At the PBEsol level, Fe₂Sn in P3̄m1 shows a D(E) averaged from about 0.2 eV below to about 0.2 eV above EF of 1.096 states/eV per atom, a spin polarisation near the Fermi level of -44.94 % and a maximum atom-resolved spin moment of 2.624 μ_B.
According to MS0, Zr2GaB in R-3m (-1% biaxial strain in the (11-20) plane) has a D(E) averaged from about 0.2 eV below to about 0.2 eV above EF of 0.425 states/eV per atom and a mean Fermi velocity ⟨vF⟩ of 5.132 10⁵ m/s.